Computed values

D03 Fe₃Ga, As at the Fe position (As_Fe) (next to 4 Fe and 4 Ga), 1/24 substitution / r²SCAN / lattice parameter a 5.824 Å / average bond length at the dopant site (8 nearest neighbors) 2.598 Å / lattice volume change on a per-atom basis 1.520 %
VMo₂ (001) surface (space group Cmcm), 13.0 Å thick film / HSE / calculated band gap Eg 0.0 eV